r²SCAN predicts that the (100) surface of SmSF (P4/nmm) (ending in SmSF over SmSF) (remark: 4f levels left out) has a scalar surface stress ½ Tr f (positive if tensile) of 0.6 N/m. HSE predicts that the (110) surface of CaZrSiO5 (C2/c) (ending in O over CaSiO, O and O, from the bulk band edges) has a CBM depth below vacuum of 1.64 eV. r2SCAN with HSE06 band edges predicts that S on Se's site in PdSe (P42/mbc) (site 8g at 0.4 0.9 0.25, in the growth that favours it most) has a defect formation energy at the valence band maximum (q = 0) of 0.05 eV. HSE gives the Sn_In–Se_P pair in ZB InP an E_bind (energy cost of separating the pair) for Se_P^• + Sn_In^• ⇌ (Se_P–Sn_In)^•• of -0.53 eV, an E_bind (energy cost of separating the pair) for Se_P^• + Sn_In^• + e⁻ ⇌ (Se_P–Sn_In)^• of -0.42 eV and an E_bind (energy cost of separating the pair) for Se_P^• + Sn_In^• + 2 e⁻ ⇌ (Se_P–Sn_In)^× of -0.34 eV. r²SCAN gives olivine-type Ca2SiS4 a ΔHf of -1.77 eV per atom. r²SCAN gives a Sc3AgAl3Si2(10-10) slab (P-62m) (terminated by Sc over Si) an electron work function of 3.24 eV. r2SCAN with HSE06 band edges gives Va_P in PdP2 (C2/c) (at the defect's most favorable μ limit) (remark: further charges may be stable) a formation energy with the Fermi level at midgap of 3.10 eV. HSE gives Bi on Al's site in rhombohedral BiAlO3 (R3c) (remark: further charges may be stable) an E(+2/0) - E_VBM of 2.22 eV and an E_CBM - E(+2/0) of 1.92 eV.